| formula | system | functional | remark | result |
|---|---|---|---|---|
| Ta(CH3)3* dissociation to Ta(CH3)2* + CH3* on Al3Ta(110)-Al | - | RPBE//rev-vdW-DF2 | this method puts whole depositions too far uphill | energy change of the surface reaction, each species adsorbed on its own -0.15 eV |
| sinoite (disilicon dinitride oxide) | Al_Si, charge +1, spin 1, about C1 symmetry, nucleus: O with 2 Si at 1.61 to 1.64 Å, 2.71 Å from the atom with the most spin | r²SCAN on HSE06 geometries | in a test radical the isotropic part was over 25% off the all-electron value | ¹⁷O isotropic hyperfine coupling constant -2.44 MHz; anisotropic ¹⁷O hyperfine coupling constant b (A∥ = a + 2b) -3.22 MHz |